Calculated properties

* gallium-doped tetragonal ZrO2 (space group P42/nmc) with Ga on 6.25% of its cation sites and compensating vacancies on 1.56% of its O sites, on a (111) polar-phase template at -1% epitaxial strain, in its own energetically favored orientation, one Zr30Ga2O63 quasirandom configuration: DFT (PBEsol) (remark: not checked against measurements) smallest of the three pseudocubic lattice parameters 5.050 Å, median of the three pseudocubic lattice parameters 5.058 Å, longest pseudocubic axis 5.182 Å
* antipolar orthorhombic (Pbca) ZrO2 with Y on 6.25% of the cation sites and Ta on 6.25% of the cation sites, stress-free, one quasi-random Zr28Y2Ta2O64 cell: r²SCAN+rVV10 (remark: not checked against measurements) smallest of the three pseudocubic lattice parameters 5.040 Å, median of the three pseudocubic lattice parameters 5.091 Å, longest pseudocubic axis 5.261 Å
* silver-doped tetragonal ZrO2 (space group P42/nmc) with Ag on 6.25% of its cation sites and compensating vacancies on 4.69% of its O sites, zero external stress, random alloy modelled by one Zr30Ag2O61 SQS: r²SCAN+rVV10 (remark: not checked against measurements) smallest of the three pseudocubic lattice parameters 5.099 Å, median of the three pseudocubic lattice parameters 5.107 Å, longest pseudocubic axis 5.168 Å
* Pca2₁ Hf0.5Zr0.5O2 with 3.12% Ca on cation sites, compensated by vacancies on 1.56% of O sites, on a (001) polar-phase template at +3% epitaxial strain, in its own energetically favored orientation, one Zr16Hf15CaO63 quasirandom configuration: r²SCAN+rVV10 (remark: not checked against measurements) smallest of the three pseudocubic lattice parameters 4.958 Å, median of the three pseudocubic lattice parameters 5.196 Å, longest pseudocubic axis 5.411 Å
* Pca2₁ Hf0.5Zr0.5O2 with 6.25% La on cation sites, compensated by vacancies on 1.56% of O sites, on a (111) polar-phase template at +3% epitaxial strain, in its own energetically favored orientation, one Hf15Zr15La2O63 quasirandom configuration: DFT (PBEsol) (remark: not checked against measurements) smallest of the three pseudocubic lattice parameters 5.130 Å, median of the three pseudocubic lattice parameters 5.144 Å, longest pseudocubic axis 5.332 Å
* vacancy-compensated Al-doped HfO2 in the antipolar Pbca structure, 6.25% Al on cation sites, 1.56% V_O on O sites, on a (111) polar-phase template at 0% epitaxial strain, in its own energetically favored orientation, one Hf30Al2O63 quasirandom configuration: r2SCAN meta-GGA (remark: not checked against measurements) smallest of the three pseudocubic lattice parameters 4.997 Å, median of the three pseudocubic lattice parameters 5.035 Å, longest pseudocubic axis 5.212 Å
* antipolar orthorhombic (Pbca) ZrO2 with Ge on 6.25% of the cation sites, clamped to the polar phase's (001) plane at -2% biaxial strain, in its own lowest orientation, one quasi-random Zr30Ge2O64 cell: r2SCAN meta-GGA (remark: not checked against measurements) smallest of the three pseudocubic lattice parameters 4.952 Å, median of the three pseudocubic lattice parameters 5.123 Å, longest pseudocubic axis 5.212 Å
* m-phase Hf0.5Zr0.5O2 (P21/c) containing gadolinium at 6.25% and tantalum at 6.25% of all cations, zero external stress, random alloy modelled by one Hf14Zr14Gd2Ta2O64 SQS: r²SCAN+rVV10 (remark: not checked against measurements) smallest of the three pseudocubic lattice parameters 5.122 Å, median of the three pseudocubic lattice parameters 5.223 Å, longest pseudocubic axis 5.281 Å
* Si:HfO2 in the antipolar Pbca phase, 6.25 cation% Si, on a (001) polar-phase template at -2% epitaxial strain, in its own energetically favored orientation, one Hf30Si2O64 quasirandom configuration: r²SCAN+rVV10 (remark: not checked against measurements) smallest of the three pseudocubic lattice parameters 4.888 Å, median of the three pseudocubic lattice parameters 5.082 Å, longest pseudocubic axis 5.165 Å
* antipolar orthorhombic (Pbca) ZrO2 with Si on 6.25% of the cation sites, clamped to the polar phase's (111) plane at +3% biaxial strain, in its own lowest orientation, one quasi-random Zr30Si2O64 cell: r²SCAN+rVV10 (remark: not checked against measurements) smallest of the three pseudocubic lattice parameters 5.110 Å, median of the three pseudocubic lattice parameters 5.132 Å, longest pseudocubic axis 5.292 Å
* antipolar orthorhombic ZrO2 (space group Pbca) in which aluminum and scandium substitute for 6.25% and 6.25% of the cations, respectively, and 3.12% of the oxygen sites are left empty to compensate, zero external stress, random alloy modelled by one Zr28Al2Sc2O62 SQS: r²SCAN+rVV10 (remark: not checked against measurements) smallest of the three pseudocubic lattice parameters 5.033 Å, median of the three pseudocubic lattice parameters 5.065 Å, longest pseudocubic axis 5.204 Å
* vacancy-compensated Be-doped ZrO2 (monoclinic, P21/c) with 3.12% Be on cation sites and 1.56% vacancies on O sites, on a (001) polar-phase template at -2% epitaxial strain, in its own energetically favored orientation, one Zr31BeO63 quasirandom configuration: r²SCAN+rVV10 (remark: not checked against measurements) smallest of the three pseudocubic lattice parameters 4.976 Å, median of the three pseudocubic lattice parameters 5.164 Å, longest pseudocubic axis 5.351 Å
* indium-doped tetragonal ZrO2 (space group P42/nmc) with In on 6.25% of its cation sites and compensating vacancies on 1.56% of its O sites, on a (111) polar-phase template at -2% epitaxial strain, in its own energetically favored orientation, one Zr30In2O63 quasirandom configuration: DFT-LDA (remark: not checked against measurements) smallest of the three pseudocubic lattice parameters 5.022 Å, median of the three pseudocubic lattice parameters 5.025 Å, longest pseudocubic axis 5.112 Å
* O-deficient, N-doped monoclinic HfO2 (P21/c), 9.38% of anion sites holding N and 4.69% of O sites empty for charge neutrality, fully relaxed Hf32O55N6 supercell: HSE06 hybrid DFT (remark: not checked against measurements) smallest of the three pseudocubic lattice parameters 5.132 Å, median of the three pseudocubic lattice parameters 5.160 Å, longest pseudocubic axis 5.286 Å
* Pca2₁ ZrO2 with 6.25% Sc on cation sites, compensated by vacancies on 1.56% of O sites, on a (001) polar-phase template at +2% epitaxial strain, in its own energetically favored orientation, one Zr30Sc2O63 quasirandom configuration: DFT (PBEsol) (remark: not checked against measurements) smallest of the three pseudocubic lattice parameters 4.989 Å, median of the three pseudocubic lattice parameters 5.151 Å, longest pseudocubic axis 5.351 Å
* Hf0.5Zr0.5O2 in the monoclinic P21/c phase with cation-site fractions of 6.25% La and 3.12% Ge and a compensating O-site vacancy fraction of 1.56%, zero external stress, random alloy modelled by one Zr15Hf14La2GeO63 SQS: DFT (PBEsol) (remark: not checked against measurements) smallest of the three pseudocubic lattice parameters 5.141 Å, median of the three pseudocubic lattice parameters 5.197 Å, longest pseudocubic axis 5.322 Å